Within r2SCAN+rVV10, H⁺ bonded to N at the 180° (213̄0) domain wall in wurtzite AlN (an IDB* with a kink every 2½ cells, whose step moves those kinks, charge +1, one defect per 123 Å² of wall) (remark: not checked against measurements) is found to have an Eb of the pristine domain wall (same wall area) of 1.518 eV.